optB88-vdW//r²SCAN+rVV10 predicts that the reaction [C6H6N]H* + Ru(EtCp)2 → [C6H6N]Ru(EtCp)* + EtCpH (Ru(EtCp)2 = bis(ethylcyclopentadienyl)ruthenium) at a full inhibitor layer of aniline (bound by aniline → C6H6N* + ½ H2; 4.0 per nm²) on (0001) face of ruthenium with atomic oxygen adsorbed in one of every four hcp hollows (2×2 periodicity) (slab cell with a surface area of 1.76 nm²) (remark: not checked against measurements; from a constrained structure, not a true saddle) has a transition-state energy relative to the separated reactants of 4.50 eV and an activation barrier from the adsorbed state of 5.35 eV.

r²SCAN+rVV10 predicts that the reaction O-H* + Hf(NEtMe)4 → O-Hf(NEtMe)3* + HNEtMe (Hf(NEtMe)4 = tetrakis(ethylmethylamido)hafnium) on m-HfO2(-111) with surface hydroxyls present as bridging OH (2.3 nm⁻²) and terminal OH (2.3 nm⁻²) (slab cell with a surface area of 1.31 nm²) has a Hf–O bond length of the newly formed bond in the product of 2.09 Å.

rev-vdW-DF2//r²SCAN+rVV10 predicts that the reaction MoO2(acac)2 → C10H13MoO6* + H* (by C-H scission, with the H going to the surface's N; MoO2(acac)2 = bis(acetylacetonato)dioxomolybdenum) on clean TiN(100) (slab cell with a surface area of 1.78 nm²) (remark: r2SCAN+rVV10 missed its lab check on barriers; crowded by its periodic images; the adsorbed molecule has a nearly broken bond) has an activation barrier from the adsorbed state of 1.10 eV.

transition-state theory on HSE06-D3(BJ)//r²SCAN+rVV10 gives (cyclopentadienyl)tris(dimethylamido)hafnium adsorbed on (101)-oriented α-cristobalite SiO2 with single ≡Si–OH groups at a surface concentration of 4.9 nm⁻² (slab cell with a surface area of 1.63 nm²) (remark: not checked against measurements) an Ea(molecular desorption, 250 °C) in the Arrhenius rate law of 1.08 eV, a log10 k_des (k_des in s⁻¹) for desorption of the intact molecule at 150 °C of 6.8, a log10 k_des (k_des in s⁻¹) for desorption of the intact molecule at 250 °C of 9.3, a log10 k_des (k_des in s⁻¹) for desorption of the intact molecule at 350 °C of 10.9 and a log10 k_des (k_des in s⁻¹) for desorption of the intact molecule at 450 °C of 12.1.

transition-state theory on r²SCAN+rVV10 predicts that the reaction MoO2Cl2 → MoOCl2* + O* at a full inhibitor layer of ethanol (bound by EtOH → C2H5O* + ½ H2; 6.7 per nm²), less one molecule per cell, on clean tungsten (110) surface (surface cell area 1.48 nm², p = 10 Pa) (remark: not checked against measurements; from a constrained structure, not a true saddle; other bonds change too; the reference layer relaxed to a lower form; the top may be a constrained point on the way into the layer; the top of the way in, as none of the reaction's own was located; with estimated vibrations) has a log kb (base 10, backward reaction, s⁻¹) at 400 °C of -11.2.

rev-vdW-DF2//r²SCAN+rVV10 gives HfCl4 adsorbed on a full inhibitor layer of FC6H4NH2 (bound by FC6H4NH2 → C6H5NF* + ½ H2; 5.4 per nm²) on clean copper (111) surface (slab cell with a surface area of 1.48 nm²) (remark: not checked against measurements) an energy change on adsorption of the intact molecule (negative if bound) of -0.37 eV.